* RbYO₂ (R3̄m): DFT-HSE06 ΔH_f -2.77 eV per atom
* Zr5Sn4 (P63/mcm): DFT-r2SCAN ΔH_f -0.65 eV per atom
* KNi₂In₉ (P6/mmm): DFT-r2SCAN ΔH_f -0.20 eV per atom
* BiHF₆ (P1̄): r2SCAN+rVV10 ΔH_f -1.88 eV per atom
* LaPt₂Zn₂H (I4/mmm): DFT-r2SCAN ΔH_f -0.69 eV per atom
* Pb₄CdTe₅ (R3̄m): r2SCAN+rVV10 ΔH_f -0.47 eV per atom
* ZrOs2 (I4/mmm): DFT-PBE ΔH_f 0.18 eV per atom
* BaAl₄Te₇ (Pmn2₁): DFT-r2SCAN ΔH_f -0.82 eV per atom
* Y₂CBr₂ (P3̄m1): optB86b-vdW ΔH_f -1.41 eV per atom
* ScGeSb (P4/nmm): DFT-r2SCAN ΔH_f -0.54 eV per atom
* PtO₂ (Pnnm): DFT-r2SCAN ΔH_f -0.59 eV per atom [observed: PtO2 (phase not stated): formation enthalpy -133.3 kJ/mol, or -0.4605 eV/atom]
* ZrNbGa (I4/mmm): DFT-PBEsol ΔH_f -0.48 eV per atom